CuFe2Ca3O6 in C2/m / PBEsol+SOC (remark: doubtful: it includes the strain energy of another functional's geometry) / mixing energy relative to CaCuO2 and CaFeO2 in the P4/mmm structure: -2.674 meV per atom